HSE06 predicts that Si substituting for Sb (8-fold site) in Nb2AlSb3 in P-4m2 (1 in 24) has a density of states within about 0.4 eV of the Fermi level of 0.202 states/eV per atom.
r2SCAN+rVV10 predicts that substitutional tungsten on the niobium site (W_Nb) in NbAu₂ in P6/mmm (1 out of 9) has a density of states within about 0.4 eV of the Fermi level of 0.395 states/eV per atom.